Simulation summary

Within phonons alone in PBEsol, at 300 K, LuY$_{2}$Al [P4/mmm, No. 123] is found to have an electron mean free path λ (300 K) of 3.2 nm. ZnAl [P4/nmm, No. 129] was studied in phonons alone in PBEsol, at 300 K, where its electron mean free path λ (300 K) equals 18.2 nm.